1. amorphous In-Ga-Zn oxide (In:Ga:Zn = 1:4:1), O atom (bonded to 2 Ga and 1 Zn; 3.65 Å from the defect) at interstitial H (charge +1; as a hydroxyl; nearest metals Ga at 2.4 Å, Zn at 2.5 Å, In at 2.6 Å, In at 2.8 Å and Zn at 3.4 Å): HSE06 on r2SCAN geometries (remark: such values missed their lab check; a learned potential made the glass) electric quadrupole coupling constant C_Q of the O-17 nucleus 5.98 MHz